| formula | case | functional | remark | thermodynamically stable charge state over the entire 4H-SiC band gap [e] |
|---|---|---|---|---|
| interstitial O defect in the near-interface region of an Al<sub>2</sub>O<sub>3</sub>/4H-SiC(0001) stack | 0.4 Å into the amorphous Al<sub>2</sub>O<sub>3</sub> from interface 2, the C face, (000-1), of 4H-SiC against Al<sub>2</sub>O<sub>3</sub>, bonded to 1 Al + 1 C at charge +1, bonded to 1 Al + 1 C at charge 0 | TASK | one site in one model; shallow levels aren't counted | 0.00 |
| interstitial O near the interface of SiO2 on the polar faces of 4H-SiC | 3.9 Å into the amorphous SiO2 from interface 2, the C face, (000-1), of 4H-SiC against SiO2, bonded to 2 Si at charge 0, bonded to 2 Si at charge -2 | TASK | one site in one model; shallow levels aren't counted; includes a wider rearrangement of the stack; its rebonding leaves an atom further out short of a bond; the defect moves or rebonds away from this site; its depth differs with its charge | -2 |